[DD-PBE0 on HSE06 geometries] o-HfO2 (space group Pca21, orthorhombic), Sc_Hf defect, charge +1, spin 1, about C1 symmetry, nucleus: Hf with 7 O at 2.09 to 2.22 Å, 2.14 Å from the atom with the most spin (remark: a lower, rearranged state exists; the electron may be partly the host's own): local spin population from Voronoi analysis = -0.013 electrons
[PBEsol on HSE06 geometries] diamond cubic Si (space group Fd-3m), Sn on Si's site next to interstitial Co, charge +1, spin 1, about C2v symmetry, nucleus: Si with 4 Si at 2.35 to 2.39 Å and 1 Co at 2.76 Å, 2.76 Å from the atom with the most spin, mean of 4 alike: local spin population from Voronoi analysis = 0.013 electrons
[PBEsol on HSE06 geometries] 3C-SiC, Mo_Si defect, 3C polytype, charge 0, spin 1, about Td symmetry, nucleus: Si with 4 C at 1.87 to 1.89 Å, 3.12 Å from the atom with the most spin, mean of 12 alike: local spin population from Voronoi analysis = 0.021 electrons
[DD-PBE0 on HSE06 geometries] ZrHfO4 (space group Pc, monoclinic), (Y_Zr–Ga_Hf) defect complex, polar orthorhombic phase, Hf and Zr in alternate (001) planes, charge -1, spin 1/2, about C1 symmetry, nucleus: Hf with 7 O at 2.03 to 2.28 Å, 4.58 Å from the atom with the most spin (remark: this charge is never the stable one): local spin population from Voronoi analysis = 0.001 electrons
[hybrid DFT (HSE06)] zircon-type HfSiO4, (Ti_Hf–La_Hf) defect complex, charge +1, spin 1, about C1 symmetry, nucleus: Si with 4 O at 1.60 to 1.64 Å, 1.64 Å from the atom with the most spin: local spin population from Voronoi analysis = -0.008 electrons, s-projected spin magnetization within the atom's PAW sphere = -0.003 electrons, spin-up minus spin-down p occupation in the atom's PAW sphere = -0.007 electrons, d contribution to the site's PAW-sphere spin magnetisation = 0.001 electrons
[PBEsol on HSE06 geometries] m-ZrO2, (N_O–C_O) defect complex, charge +2, spin 1/2, on the O site with 3 Zr at a mean 2.09 Å and the O site with 3 Zr at a mean 2.09 Å, about C1 symmetry, nucleus: Zr with 5 O at 2.06 to 2.18 Å, 1 N at 2.28 Å and 1 C at 2.29 Å, 2.29 Å from the atom with the most spin: local spin population from Voronoi analysis = 0.171 electrons